Calculated properties

| crystal | space group | system | functional | remark | isotropic hyperfine parameter a(⁶⁹Ga) [MHz] | anisotropic part (A∥ − a_iso)/2 of the ⁶⁹Ga hyperfine interaction [MHz] |
|---|---|---|---|---|---|---|
| wurtzite GaN | P6_3mc, hexagonal | Zn–F complex (Zn_Ga–F_N), charge 0, spin 1/2, about C1 symmetry, nucleus: Ga with 4 N at 1.94 to 1.95 Å, 3.15 Å from the atom with the most spin | PBEsol on HSE06 geometries | this charge is never the stable one; the isotropic part lacks core polarization | 81.9 | 2.82 |